[r2SCAN+SOC] InGa3N2Sb2 (space group Cm), (010) surface, 7.6 Å film: valence band maximum below the vacuum level = 4.97 eV
[AM05] MgHg4Se5 (space group I-4m2), (100) slab, slab thickness = 8.7 Å: valence band maximum below the vacuum level = 5.38 eV
[SG4] Mg2HgZnS4 (space group P3m1), (11-20) surface, 9.9 Å film: valence band maximum below the vacuum level = 5.69 eV
[GGA-PBEsol] SrGeSe3 (space group C2/m), (001) slab, slab thickness = 9.4 Å: valence band maximum below the vacuum level = 5.08 eV
[r²SCAN] SiSn (space group Pmna), (100) surface, 6.3 Å film, hydrogen-capped: valence band maximum below the vacuum level = 4.84 eV
[r²SCAN] Bi2O2S (space group Pnnm), (100) slab, slab thickness = 5.7 Å: valence band maximum below the vacuum level = 5.41 eV
[LDA] Al2PSb (space group R3m), (11-20) surface, 8.2 Å film: valence band maximum below the vacuum level = 5.31 eV
[rVV10] SnGeSe2 (space group P21/m), ultrathin sheet, 1-layer slab: valence band maximum below the vacuum level = 4.68 eV
[rev-vdW-DF2] double perovskite Sr2YSbO6, (010) slab, slab thickness = 8.8 Å: valence band maximum below the vacuum level = 5.96 eV
[LDA] HfZrSn2S8 (space group I-4m2), (100) slab, slab thickness = 12.5 Å: valence band maximum below the vacuum level = 6.00 eV
[GGA-PBEsol] RbLi2InCl6 (space group R-3), (11-20) slab, slab thickness = 9.6 Å: valence band maximum below the vacuum level = 7.32 eV
[HSE] CdZnS2 (space group I-42d), (110) slab, slab thickness = 7.9 Å: valence band maximum below the vacuum level = 6.69 eV
[HSE] RbZnI3 (space group C2/m), (001) slab, slab thickness = 11.7 Å: valence band maximum below the vacuum level = 6.62 eV
[MS1] Mg2ZnO3 (space group Ama2), (010) slab, slab thickness = 11.9 Å: valence band maximum below the vacuum level = 5.58 eV
[PBEsol+D3(BJ)] CsPbBiCl6 (space group P312), (11-20) slab, slab thickness = 14.6 Å: valence band maximum below the vacuum level = 6.83 eV
[HISS] SrN (space group C2/m), (001) slab, slab thickness = 6.6 Å: valence band maximum below the vacuum level = 1.62 eV
[vdW-DF2] CdGa2GeO6 (space group C2/c), (001) slab, slab thickness = 7.9 Å: valence band maximum below the vacuum level = 7.11 eV
[GGA-PBEsol] LiAg3Cl4 (space group I-42m), (100) slab, slab thickness = 11.6 Å: valence band maximum below the vacuum level = 7.24 eV
[HSEsol] HgZn2Te3 (space group Cc), (010) slab, slab thickness = 6.6 Å: valence band maximum below the vacuum level = 5.65 eV
[LDA] CaHOF (space group Pmn21), (100) slab, slab thickness = 5.3 Å: valence band maximum below the vacuum level = 5.40 eV
[HSE] Zr3S2Se4, neutral Zr vacancy (next to 4 S and 2 Se) in a sheet, 27-atom supercell (remark: doubtful): valence band maximum below the vacuum level = 6.78 eV
[TM] BaPdO3 (space group P63mc), (10-10) slab, slab thickness = 19.6 Å: valence band maximum below the vacuum level = 3.75 eV
[GGA-PBEsol] Ca2Ta2O7 (space group C2/m), (110) slab, slab thickness = 16.3 Å: valence band maximum below the vacuum level = 6.61 eV
[r²SCAN] SrY2Te4 (space group Cmcm), (010) slab, slab thickness = 14.2 Å: valence band maximum below the vacuum level = 5.33 eV
[r2SCAN+D3(BJ)] WSTe (space group Pmma), ultrathin sheet, 1-layer slab: valence band maximum below the vacuum level = 5.11 eV
[HSE] InAl2NAs2 (space group Cm), (010) slab, slab thickness = 7.5 Å: valence band maximum below the vacuum level = 5.44 eV
[LDA] CdZn3Se3Te (space group P3m1), (11-20) slab, slab thickness = 10.3 Å: valence band maximum below the vacuum level = 5.38 eV
[HSE12] Al5NP3As (space group Imm2), (010) slab, slab thickness = 5.7 Å: valence band maximum below the vacuum level = 5.54 eV
[GGA-PBEsol] In5S7 (space group C2/m), (110) surface, 7.2 Å film: valence band maximum below the vacuum level = 5.11 eV
[HSEsol+SOC] RbMgSb (space group P4/nmm), (100) surface, 12.1 Å film: valence band maximum below the vacuum level = 3.71 eV
[HLE17] pyrite PdN2 (space group Pa-3), (110) slab, slab thickness = 3.4 Å: valence band maximum below the vacuum level = 5.61 eV
[HSE06+D3] Sb6SSe3Te5 (space group Cm), ultrathin sheet, 1-layer slab (remark: doubtful): valence band maximum below the vacuum level = 5.39 eV